1. WZ indium arsenide, (11-20) biaxial strain, ε = -0.5%: DFT-PBEsol strain energy per atom 0.462 meV per atom, avg. in-plane stress (+ = tension) -0.492 GPa
2. half-Heusler HfNiSi, (001) biaxial strain, ε = -3%: SevenNet-0 (machine-learned potential) strain energy per atom 21.77 meV per atom, avg. in-plane stress (+ = tension) -7.370 GPa
3. H3KNb [No. 221], (111) biaxial strain, ε = +1%: DFT-PBEsol strain energy per atom 0.683 meV per atom, avg. in-plane stress (+ = tension) 1.404 GPa
4. layered LiO2Ti, +1.6% [1-100] uniaxial strain: DFT-PBE (remark: doubtful: it includes the strain energy of another functional's geometry) strain energy per atom -0.846 meV per atom
5. Sn4GeS3Te2 [R3m], +0.5% biaxial strain in the (0001) plane: DFT-PBE strain energy per atom 0.306 meV per atom, avg. in-plane stress (+ = tension) 0.361 GPa
6. high-temperature trivanadium pentoxide [No. 15], (001) biaxial strain, ε = -3%: DFT-PBEsol (remark: doubtful) strain energy per atom 14.89 meV per atom
7. Pb3S4Sn [No. 123], (110) biaxial strain, ε = +0.8%: PET-OMat-S (machine-learned potential) strain energy per atom 1.354 meV per atom, avg. in-plane stress (+ = tension) 1.008 GPa
8. Rh2NiCu2Al5 [C2/m], -1.6% uniaxial strain along [010]: SevenNet-0 (machine-learned potential) strain energy per atom 1.178 meV per atom, longitudinal stress in uniaxial tension (+) or compression (−) -1.660 GPa
9. Cs2LiIrC6N6 [Fm-3m], +1.2% biaxial strain in the (001) plane: MACE-MPA-0 (machine-learned potential) strain energy per atom 1.205 meV per atom, avg. in-plane stress (+ = tension) 0.774 GPa
10. La2GaAlO6 [C2/m], +1% biaxial strain in the (001) plane, other dimensions held: DFT (LDA) strain energy per atom 2.962 meV per atom, avg. in-plane stress (+ = tension) 4.645 GPa
11. LiPt7 [No. 225], +1.6% strain along [110], no Poisson relaxation: GFN1-xTB (tight binding) strain energy per atom 3.488 meV per atom, longitudinal stress in uniaxial tension (+) or compression (−) 3.307 GPa
12. IrO5W [No. 38], -1% [010] uniaxial strain: PET-MAD-S 1.6 (machine-learned potential) strain energy per atom 1.499 meV per atom, longitudinal stress in uniaxial tension (+) or compression (−) -3.674 GPa
13. GeSi3Ti4 [No. 47], (010) biaxial strain, ε = -1%: PET-OMat-S (machine-learned potential) strain energy per atom 2.375 meV per atom, avg. in-plane stress (+ = tension) -2.534 GPa
14. Sb2SeTe2 [R3m], -1% uniaxial strain along [11-20]: PBE+D3(BJ) strain energy per atom 0.532 meV per atom, longitudinal stress in uniaxial tension (+) or compression (−) -0.573 GPa
15. AlGaN2 [No. 156], +2% [0001] uniaxial strain: CHGNet 0.3.0 (machine-learned potential) strain energy per atom 3.237 meV per atom, longitudinal stress in uniaxial tension (+) or compression (−) 4.600 GPa
16. beta-nickel monoaluminide, (111) biaxial strain, ε = -0.75%: PET-MAD-S 1.6 (machine-learned potential) strain energy per atom 1.541 meV per atom, avg. in-plane stress (+ = tension) -2.808 GPa